Calculated properties

Compound	Space group	Case	Method	Remark	γ<sub>surf</sub> [J/m2]	measured
NbRh intermetallic	Pmma	(110) slab	r2SCAN+rVV10	perhaps lowered by a distortion	2.6	-
titanium monoarsenide(10-10)	P6<sub>3</sub>/mmc	-	r2SCAN	-	1.2	-
CaAg intermetallic	Cmcm	(111) slab	r2SCAN	-	0.6	-
ThRh	Cmcm	(111) surface	r2SCAN	-	1.2	-
B2 thorium monotelluride(211)	-	-	PBE	-	1.0	-
Sr2IrAu	Fm-3m	(111) surface	PBE	-	0.7	-
Th<sub>2</sub>Ga intermetallic	I4/mcm	(211) slab	PBE	-	1.2	-
ordered ThGe<sub>0.5</sub>Si<sub>1.5</sub>(013)	Imm2	-	r2SCAN+rVV10	-	1.0	-
columbium(310)	-	-	PBE	-	2.3	Nb (Im-3m): mean surface energy 2.1 J/m² (high temperature, near melting point)
lanthanum oxide iodide(001)	P4/nmm	-	r2SCAN+D4	-	0.1	-
indium monobromide(111)	Cmcm	-	r2SCAN+rVV10	-	0.2	-
filled skutterudite Fe<sub>4</sub>PrP<sub>12</sub>(110)	-	nonmagnetic calculation	r2SCAN	-	1.6	-